[DFT (r2SCAN)] W3Mo8 (C2/m, no. 12): modulus of rigidity = 135 GPa, modulus of elasticity = 351 GPa, Poisson ratio (ν) = 0.30, volumetric mass density = 12.7 g/cm^3, bulk modulus = 286 GPa, elastic anisotropy (universal index) = 0.15